KNa2O4V [I-42m], substitutional Hg impurity at the Na site (Hg_Na), 1 in 8
functional: HSE06
substitutional energy: 3.80 eV

MgSSe3Zn3 [P3m1], neutral vacant Zn site (Va_Zn) (next to 4 Se), 32-atom cell, from the pure elements
functional: PBEsol
remark: doubtful
formation energy: 3.33 eV

AlInO3, (100) film, about 10 Å thick (on the ordered crystal's own axes), with S for the outermost O
functional: HISS
EA: 4.33 eV

La3Se2S [P-3m1], neutral Se interstitial, 24-atom cell
functional: r2SCAN
maximum change in position of a host atom: 2.475 Å

Ta2S3 [P21/m], (110) surface, 11.4 Å film
functional: HSE06
remark: doubtful: the gap is so narrow that the bands may be crossed or inverted
calculated smallest valence-to-conduction band gap at the same k-point: 0.152 eV

L21 Co2FeGa, substitutional In impurity at the Fe site (In_Fe), 1 in 8
functional: r2SCAN
substitutional energy: 1.94 eV

AlIn2Sb3(100) surface [Pmmn], 5.0 Å film
functional: r2SCAN
remark: doubtful: it includes the strain energy of another functional's geometry
surface energy per unit area: 0.27 J m⁻²

Al3TiZr2 [P6_3/mmc], neutral Zr-on-Al antisite defect (Zr_Al), 36-atom cell
functional: r2SCAN
remark: doubtful: the average over energy may be far from the value at the Fermi level itself, and can even change the other way
density of states within about 0.4 eV of the Fermi energy: 0.853 states/eV per atom

FePTa4 [P4/mcc], neutral Fe-on-Ta antisite defect (Fe_Ta), 24-atom cell
functional: HSE06
density of states within about 0.4 eV of the Fermi energy: 0.513 states/eV per atom
degree of spin polarisation around EF: 8.90 %
cell spin magnetic moment: 11.32 μ_B
maximum local spin moment: 3.239 μ_B

AsHf2Ni [P2_1/m]
functional: HISS
calculated band gap Eg: 0.00 eV

beta1-Cu3Al [Fm-3m], Cd substituting for Al, 25% Cd
functional: r2SCAN+rVV10+SOC
remark: doubtful: the k-mesh, or the interpolation on it, may be too coarse
density of states within about 0.4 eV of the Fermi energy: 0.288 states/eV per atom

Cu2KSe4Ta [Pm], neutral Ta-on-Cu antisite defect (Ta_Cu) (site 2 of 2), 32-atom cell, from the pure elements
functional: PET-MAD-S 1.6 (machine-learned potential)
formation energy: 1.12 eV

Mg3La [P63/mmc], (0001) surface, 7.9 Å film
functional: sX-LDA
remark: doubtful: it includes the strain energy of another functional's geometry
surface energy per unit area: 0.82 J m⁻²

Mg5O6Zn [R32], substitutional N impurity at the O site (N_O) (site 1 of 3), 1 in 24
functional: HSEsol
remark: doubtful
calculated largest energy gap near the Fermi level: 2.291 eV

HfMoN3Zr [P6_3mc], neutral Zr-on-Mo antisite defect (Zr_Mo), 48-atom cell, from the pure elements
functional: r2SCAN
formation energy: -4.51 eV

CoCuFeGe2 [P2/c], substitutional Au impurity at the Cu site (Au_Cu), 1 in 6
functional: GAM
remark: doubtful: it includes the strain energy of another functional's geometry
substitutional energy: 0.74 eV